Formula & Symmetry & Case & Functional & Remark & Result & measured \\
\hline
Al$_{2}$Te$_{3}$ & R$\bar{3}$m, rhombohedral & - & r2SCAN-L & - & electronic DOS in a window of about ±0.2 eV centered on the Fermi energy 0.216 states/eV per atom & - \\
PtIrScMg & F$\bar{4}$3m, cubic & - & r2SCAN+SOC & doubtful & electronic DOS in a window of about ±0.2 eV centered on the Fermi energy 0.229 states/eV per atom & - \\
TaGa & Cmmm & - & r2SCAN+rVV10 & doubtful & electronic DOS in a window of about ±0.2 eV centered on the Fermi energy 0.346 states/eV per atom & - \\
Ni$_{4}$CoMn & Pmm2, orthorhombic & - & vdW-DF2 & - & electronic DOS in a window of about ±0.2 eV centered on the Fermi energy 1.393 states/eV per atom; spin polarization P close to the Fermi level -45.40 %; largest atomic spin magnetic moment 3.107 μB & - \\
Sn$_{3}$Co$_{2}$ & P$\bar{3}$m1, trigonal & - & AM05 & - & electronic DOS in a window of about ±0.2 eV centered on the Fermi energy 0.495 states/eV per atom & - \\
HfNb2N & P4/nmm & - & vdW-DF & - & electronic DOS in a window of about ±0.2 eV centered on the Fermi energy 0.912 states/eV per atom & - \\
In$_{2}$Cu$_{2}$Co$_{2}$TiZr & P$\bar{4}$m2, tetragonal & +1.6% biaxial strain in the (110) plane, other dimensions held & r²SCAN & - & electronic DOS in a window of about ±0.2 eV centered on the Fermi energy 0.898 states/eV per atom; strain energy per atom 7.541 meV per atom; average in-plane normal stress (+ tensile, − compressive) 4.810 GPa & - \\
Hf$_{4}$AsN$_{2}$S & P$\bar{6}$m2, hexagonal & on the lattice of Hf4AuN2S & optB88-vdW & - & electronic DOS in a window of about ±0.2 eV centered on the Fermi energy 0.396 states/eV per atom & - \\
Zr$_{2}$S$_{3}$Te & P3m1, trigonal & +0.5% biaxial strain in the (0001) plane & TM & - & electronic DOS in a window of about ±0.2 eV centered on the Fermi energy 0.242 states/eV per atom & - \\
AlIn$_{2}$As$_{3}$ & P$\bar{3}$m1, trigonal & - & HSE06 & doubtful & electronic DOS in a window of about ±0.2 eV centered on the Fermi energy 0.420 states/eV per atom & - \\
Pt2Cu5Ni & I4/mmm & +1% biaxial strain in the (100) plane & HSEsol & doubtful: the average over energy may be far from the value at the Fermi level itself, and can even change the other way & electronic DOS in a window of about ±0.2 eV centered on the Fermi energy 0.347 states/eV per atom & - \\
NbV$_{3}$N$_{4}$ & Pmm2, orthorhombic & on the lattice of Ta3NbN4 & GAM & - & electronic DOS in a window of about ±0.2 eV centered on the Fermi energy 0.155 states/eV per atom & - \\
Ga$_{2}$PdHf & P4/mmm, tetragonal & - & LDA & - & electronic DOS in a window of about ±0.2 eV centered on the Fermi energy 0.430 states/eV per atom; average electron speed at the Fermi level 6.585 10⁵ m/s & - \\
LaPtSi & I41md & -1% biaxial strain in the (001) plane & r²SCAN & - & electronic DOS in a window of about ±0.2 eV centered on the Fermi energy 0.574 states/eV per atom; strain energy per atom 2.235 meV per atom; average in-plane normal stress (+ tensile, − compressive) -1.585 GPa & - \\
WOBr3 & C2/m & +1% uniaxial strain along [100] & rVV10 & - & electronic DOS in a window of about ±0.2 eV centered on the Fermi energy 0.977 states/eV per atom & - \\
GaZnScSi & Pmmm, orthorhombic & - & r²SCAN & - & electronic DOS in a window of about ±0.2 eV centered on the Fermi energy 0.363 states/eV per atom; average electron speed at the Fermi level 7.030 10⁵ m/s; ħω_p (directional average) 6.821 eV; direction-averaged ρλ 9.816 10⁻¹⁶ Ω m² & - \\
HfSc$_{2}$Te$_{4}$ & Cmmm, orthorhombic & - & WC & - & electronic DOS in a window of about ±0.2 eV centered on the Fermi energy 0.612 states/eV per atom & - \\
La$_{2}$Ge$_{2}$Se & R$\bar{3}$m, rhombohedral & on the lattice of La2Ge2Te & r²SCAN & - & electronic DOS in a window of about ±0.2 eV centered on the Fermi energy 0.380 states/eV per atom & - \\
Al$_{2}$Ga$_{2}$N$_{3}$Sb & P3m1, trigonal & at 5 GPa & HSE06 & - & electronic DOS in a window of about ±0.2 eV centered on the Fermi energy 0.140 states/eV per atom & - \\
SnSiGe$_{2}$ & Fmm2, orthorhombic & +4.5% biaxial strain in the (010) plane, other dimensions held & PBEsol & - & electronic DOS in a window of about ±0.2 eV centered on the Fermi energy 0.088 states/eV per atom; strain energy per atom 40.49 meV per atom; average in-plane normal stress (+ tensile, − compressive) 5.072 GPa & - \\
PrNaSe$_{2}$ & R$\bar{3}$m, rhombohedral & - & r²SCAN & - & electronic DOS in a window of about ±0.2 eV centered on the Fermi energy 0.802 states/eV per atom; average electron speed at the Fermi level 0.442 10⁵ m/s; spin polarization P close to the Fermi level 100 %; largest atomic spin magnetic moment 2.031 μB & - \\
Sc$_{3}$MgO & Pm$\bar{3}$m, cubic & +3% shear strain between [110] and [001] & HSE12 & - & electronic DOS in a window of about ±0.2 eV centered on the Fermi energy 0.398 states/eV per atom; strain energy per atom 4.425 meV per atom; shear stress τ 2.627 GPa & - \\
Al$_{2}$Cu$_{2}$PdPtTi$_{2}$ & P$\bar{4}$m2, tetragonal & - & PBEsol & - & electronic DOS in a window of about ±0.2 eV centered on the Fermi energy 0.468 states/eV per atom; modulus of rigidity (Hill average) 45.67 GPa; Young's modulus (Voigt–Reuss–Hill average) 125.8 GPa; elastic stiffness coefficient c$_{11}$ 269.5 GPa; elastic stiffness coefficient c$_{12}$ 79.26 GPa; elastic stiffness coefficient c$_{13}$ 161.9 GPa & - \\
Zn$_{3}$PtY$_{3}$Si$_{2}$ & P$\bar{6}$2m, hexagonal & - & vdW-DF-cx & - & electronic DOS in a window of about ±0.2 eV centered on the Fermi energy 0.431 states/eV per atom & - \\
Sc$_{2}$SbTe & P$\bar{6}$m2, hexagonal & on the lattice of Sc2SbSe & HSE06 & - & electronic DOS in a window of about ±0.2 eV centered on the Fermi energy 0.339 states/eV per atom; average electron speed at the Fermi level 5.769 10⁵ m/s & - \\
SnRu$_{3}$CaGe & P$\bar{6}$m2, hexagonal & - & r²SCAN & - & electronic DOS in a window of about ±0.2 eV centered on the Fermi energy 0.823 states/eV per atom; spin polarization P close to the Fermi level -51.43 %; largest atomic spin magnetic moment 0.864 μB & - \\
CuSrSi & P$\bar{6}$m2, hexagonal & on the lattice of SrGaSi & HSE06 & - & electronic DOS in a window of about ±0.2 eV centered on the Fermi energy 0.500 states/eV per atom; average electron speed at the Fermi level 5.812 10⁵ m/s & - \\
full-Heusler SnMnCo$_{2}$ & - & - & HSE06 & - & electronic DOS in a window of about ±0.2 eV centered on the Fermi energy 0.579 states/eV per atom; spin polarization P close to the Fermi level -62.89 %; largest atomic spin magnetic moment 4.089 μB & ordered moment 4 μB (L2_1, for Mn) \\
MgMn$_{4}$Nb & F$\bar{4}$3m, cubic & - & WC & - & electronic DOS in a window of about ±0.2 eV centered on the Fermi energy 1.253 states/eV per atom; spin polarization P close to the Fermi level -8.34 %; largest atomic spin magnetic moment 2.200 μB & - \\
Sc$_{3}$FeN & Pm$\bar{3}$m, cubic & - & WC & - & electronic DOS in a window of about ±0.2 eV centered on the Fermi energy 1.153 states/eV per atom; spin polarization P close to the Fermi level -31.13 %; largest atomic spin magnetic moment 2.389 μB & - \\
Sn$_{2}$Cu$_{2}$Sr & C2/m, monoclinic & - & PBEsol & - & electronic DOS in a window of about ±0.2 eV centered on the Fermi energy 0.398 states/eV per atom & - \\
SnLaZn & I4/mmm, tetragonal & - & SCAN & doubtful: the average over energy may be far from the value at the Fermi level itself, and can even change the other way & electronic DOS in a window of about ±0.2 eV centered on the Fermi energy 0.433 states/eV per atom & - \\